First-principles data

## monoclinic zirconium titanate (space group #15)
r²SCAN+rVV10 results
maximum acousto-optic figure of merit M2 for longitudinal waves: 1.40 10⁻¹⁵ s³/kg
maximum n⁷p²/(ρv) for Brillouin scattering: 171 10⁻⁹ m² s/kg
pressure derivative of the average refractive index (dn/dP): 0.26 10⁻³ per GPa
maximum stress-optic constant C: 7.70 per TPa

## orthorhombic Li2Mg12ScAlO16 (space group #47)
r²SCAN+rVV10 results
maximum acousto-optic figure of merit M2 for longitudinal waves: 0.34 10⁻¹⁵ s³/kg
maximum n⁷p²/(ρv) for Brillouin scattering: 0.5 10⁻⁹ m² s/kg
pressure derivative of the average refractive index (dn/dP): -0.99 10⁻³ per GPa
maximum stress-optic constant C: 2.46 per TPa

## monoclinic KNaCu6S4 (potassium sodium copper sulfide) (space group #8)
r²SCAN+rVV10 results
maximum acousto-optic figure of merit M2 for longitudinal waves: 69.95 10⁻¹⁵ s³/kg
maximum n⁷p²/(ρv) for Brillouin scattering: 2363 10⁻⁹ m² s/kg
pressure derivative of the average refractive index (dn/dP): 17.20 10⁻³ per GPa
maximum stress-optic constant C: 46.93 per TPa

## Hg(IO3)2 (space group Pca21)
r²SCAN+rVV10 results
maximum acousto-optic figure of merit M2 for longitudinal waves: 51.10 10⁻¹⁵ s³/kg
maximum n⁷p²/(ρv) for Brillouin scattering: 1178.6 10⁻⁹ m² s/kg
pressure derivative of the average refractive index (dn/dP): 24.11 10⁻³ per GPa
maximum stress-optic constant C: 30.93 per TPa

## monoclinic Cs4Te3S3 (space group #4)
r²SCAN+rVV10 results
maximum acousto-optic figure of merit M2 for longitudinal waves: 610.58 10⁻¹⁵ s³/kg
maximum n⁷p²/(ρv) for Brillouin scattering: 9620.5 10⁻⁹ m² s/kg
pressure derivative of the average refractive index (dn/dP): 129.94 10⁻³ per GPa
maximum stress-optic constant C: 132.7 per TPa

## Lu3Al5O12 (space group Ia-3d)
r2SCAN results
maximum acousto-optic figure of merit M2 for longitudinal waves: 0.08 10⁻¹⁵ s³/kg
maximum n⁷p²/(ρv) for Brillouin scattering: 5.3 10⁻⁹ m² s/kg
pressure derivative of the average refractive index (dn/dP): 0.10 10⁻³ per GPa
maximum stress-optic constant C: 1.58 per TPa

## rhombohedral In6MoO12 (indium molybdenum oxide) (space group #148)
r2SCAN results
maximum acousto-optic figure of merit M2 for longitudinal waves: 0.85 10⁻¹⁵ s³/kg
maximum n⁷p²/(ρv) for Brillouin scattering: 70.2 10⁻⁹ m² s/kg
pressure derivative of the average refractive index (dn/dP): -2.02 10⁻³ per GPa
maximum stress-optic constant C: 6.04 per TPa

## CsRbMgGeTe4 (space group I222)
r²SCAN+rVV10 results
maximum acousto-optic figure of merit M2 for longitudinal waves: 101.35 10⁻¹⁵ s³/kg
maximum n⁷p²/(ρv) for Brillouin scattering: 1661 10⁻⁹ m² s/kg
pressure derivative of the average refractive index (dn/dP): 63.05 10⁻³ per GPa
maximum stress-optic constant C: 85.57 per TPa

## monoclinic Na2Pb3Cl8 (sodium lead chloride) (space group #12)
r²SCAN+rVV10 results
maximum acousto-optic figure of merit M2 for longitudinal waves: 75.18 10⁻¹⁵ s³/kg
maximum n⁷p²/(ρv) for Brillouin scattering: 635 10⁻⁹ m² s/kg
pressure derivative of the average refractive index (dn/dP): 34.99 10⁻³ per GPa
maximum stress-optic constant C: 57.92 per TPa

## In6Ga2SeS7 (space group P1)
r²SCAN+rVV10 results
maximum acousto-optic figure of merit M2 for longitudinal waves: 295.49 10⁻¹⁵ s³/kg
maximum n⁷p²/(ρv) for Brillouin scattering: 4290 10⁻⁹ m² s/kg
pressure derivative of the average refractive index (dn/dP): 80.23 10⁻³ per GPa
maximum stress-optic constant C: 28.89 per TPa

## monoclinic HfZrBr8 (hafnium zirconium bromide) (space group #5)
r²SCAN+rVV10 results
maximum acousto-optic figure of merit M2 for longitudinal waves: 128.30 10⁻¹⁵ s³/kg
maximum n⁷p²/(ρv) for Brillouin scattering: 1001 10⁻⁹ m² s/kg
pressure derivative of the average refractive index (dn/dP): 51.87 10⁻³ per GPa
maximum stress-optic constant C: 18.08 per TPa

## rhombohedral Cs3Rb5(SH)4I4 (space group #160)
r²SCAN+rVV10 results
maximum acousto-optic figure of merit M2 for longitudinal waves: 56.30 10⁻¹⁵ s³/kg
maximum n⁷p²/(ρv) for Brillouin scattering: 323.2 10⁻⁹ m² s/kg
pressure derivative of the average refractive index (dn/dP): 44.95 10⁻³ per GPa

## cubic LiMg6ScO8 (lithium magnesium scandium oxide) (space group #225)
r²SCAN+rVV10 results
maximum acousto-optic figure of merit M2 for longitudinal waves: 0.24 10⁻¹⁵ s³/kg
maximum n⁷p²/(ρv) for Brillouin scattering: 1.0 10⁻⁹ m² s/kg
pressure derivative of the average refractive index (dn/dP): -0.70 10⁻³ per GPa
maximum stress-optic constant C: 2.26 per TPa